Calculated properties

PBEsol on r2SCAN geometries run on Si(111), with one H on each top Si atom, after 7.8 exchanges per nm² of H for F, one impact of a neutral 25 eV Ar atom, incident along the normal, on a line that passes 1.72 Å from F 1.6 Å above the top and 1.72 Å from Si at the top, slab at 0 K, at the moment of the greatest force on the projectile (remark: not checked against measurements; one trajectory, not a mean) finished: potential energy (relative to the slab at rest and the projectile far away) = 13.15 eV